DFT results

DFT-PBEsol gives monoclinic MgH2TeO5 (C2/c) a me* of 0.51 mₑ.

GFN1-xTB (tight binding) gives SnGe4Si (P3m1) (-1.5% biaxial strain in the (11-20) plane) a lowest zone-center optical phonon frequency (negative if imaginary) of 31.96 1/cm.

MACE-MPA-0 (machine-learned potential) gives α-MnS (Fm-3m) (+2.4% biaxial strain in the (001) plane) (remark: not the ground state) a strain energy of 5.948 meV atom⁻¹ and an average in-plane normal stress (+ tensile, − compressive) of 2.144 GPa.

hybrid DFT (HSE06) predicts that trigonal CdZnSeTe (P3m1) (under biaxial strain of +3% in the (10-10) plane) has a calculated smallest direct gap of 1.232 eV.

DFT-PBE predicts that orthorhombic In6P5As (C222) (under biaxial strain of -2.4% in the (001) plane) (remark: without LO-TO splitting) has a highest optical phonon frequency at Γ of 325 1/cm.

MACE-MPA-0 (machine-learned potential) gives cubic Li2PtIn (F-43m) an atomic volume of 16.5 A^3/atom.

As measured, unstrained BN (hexagonal, P63/mmc) has a band gap of 5.9 eV (direct). DFT (LDA) predicts that h-BN (P63/mmc) (uniaxially strained by +1.5% along [1-100]) has a calculated E_gap of 3.06 eV.

r2SCAN0 predicts that monoclinic InAlGa2O6 (Cm) (uniaxially strained by +3.6% along [100]) has a calculated smallest direct gap of 5.008 eV.